First-principles data

r²SCAN predicts that the (100) surface of CaAu2Si2 in I4/mmm (12.9 Å film) has an average nearest-neighbour interatomic distance of 2.575 angstrom, a slab thickness between the outermost nuclei of 11.09 angstrom and a shortest interatomic contact of 2.310 angstrom. PBEsol predicts that the (10-11) surface of TiAu3Zn3 in R-3 (11.0 Å film) has an average nearest-neighbour interatomic distance of 2.566 angstrom, a slab thickness between the outermost nuclei of 8.867 angstrom and a shortest interatomic contact of 2.489 angstrom. HSE06+D3 gives a 2D slab of Bi2 S3 Sb2 Te3 in P2/m (2 monolayers) an average nearest-neighbour interatomic distance of 2.760 angstrom, a vertical height h between the lowest and highest atoms of 18.00 angstrom and an average spacing between adjacent layers of 10.31 angstrom. r²SCAN predicts that a Co1 Hf1 Ru1 Sc1(110) slab in F-43m (slab thickness = 6.7 Å) has an average nearest-neighbour interatomic distance of 2.656 angstrom, a slab thickness between the outermost nuclei of 4.692 angstrom and a shortest interatomic contact of 2.566 angstrom. r²SCAN gives an Al2 Ti1(10-10) slab in P63/mmc (slab thickness = 8.8 Å) an average nearest-neighbour interatomic distance of 2.624 angstrom, a slab thickness between the outermost nuclei of 7.909 angstrom and a shortest interatomic contact of 2.412 angstrom. r²SCAN gives a Hg3 Mg1 Se1 Te3(11-20) slab in R3m (slab thickness = 9.1 Å) an average nearest-neighbour interatomic distance of 2.707 angstrom, a slab thickness between the outermost nuclei of 7.694 angstrom and a shortest interatomic contact of 2.579 angstrom. r²SCAN predicts that a N1 Pt1 V3(100) slab in C2/m (slab thickness = 8.8 Å) has an average nearest-neighbour interatomic distance of 2.089 angstrom, a slab thickness between the outermost nuclei of 6.687 angstrom and a shortest interatomic contact of 1.922 angstrom. r²SCAN predicts that a Mo1 N3 Y1(001) slab in C2/c (slab thickness = 5.8 Å) has an average nearest-neighbour interatomic distance of 1.924 angstrom, a slab thickness between the outermost nuclei of 4.633 angstrom and a shortest interatomic contact of 1.733 angstrom. PBEsol predicts that the (100) surface of NiFe in P4/nmm (7.3 Å film) has an average nearest-neighbour interatomic distance of 2.389 angstrom, a slab thickness between the outermost nuclei of 5.994 angstrom and a shortest interatomic contact of 2.370 angstrom. r²SCAN gives a Pt1 Sb1 Sr1(11-20) slab in P-6m2 (slab thickness = 6.8 Å) an average nearest-neighbour interatomic distance of 2.821 angstrom, a slab thickness between the outermost nuclei of 4.856 angstrom and a shortest interatomic contact of 2.554 angstrom. r²SCAN gives an Al4 Ni5 Sc1(110) slab in P4/mmm (slab thickness = 8.2 Å) an average nearest-neighbour interatomic distance of 2.441 angstrom, a slab thickness between the outermost nuclei of 6.772 angstrom and a shortest interatomic contact of 2.341 angstrom. r²SCAN predicts that a Nb8 Ni1(110) slab in I4/mmm (slab thickness = 13.5 Å) has an average nearest-neighbour interatomic distance of 2.745 angstrom, a slab thickness between the outermost nuclei of 11.19 angstrom and a shortest interatomic contact of 2.681 angstrom. r2SCAN+D3(BJ) gives a 2D slab of Hf1 S2 Te2 Zr1 in C2/m (2 monolayers) an average nearest-neighbour interatomic distance of 2.655 angstrom, a vertical height h between the lowest and highest atoms of 10.40 angstrom and an average spacing between adjacent layers of 6.638 angstrom. PBEsol gives the (010) surface of La3RuSn in P21/m (7.2 Å film) an average nearest-neighbour interatomic distance of 2.621 angstrom, a slab thickness between the outermost nuclei of 6.488 angstrom and a shortest interatomic contact of 2.354 angstrom. r²SCAN gives a Pd1 Pt1 Zn4(100) slab in C2/m (slab thickness = 12.2 Å) an average nearest-neighbour interatomic distance of 2.632 angstrom, a slab thickness between the outermost nuclei of 10.67 angstrom and a shortest interatomic contact of 2.604 angstrom. r²SCAN gives the (010) facet of Hf2N (dihafnium nitride) in Pnnm (slab thickness = 8.2 Å) an average nearest-neighbour interatomic distance of 2.180 angstrom, a slab thickness between the outermost nuclei of 6.992 angstrom and a shortest interatomic contact of 2.078 angstrom.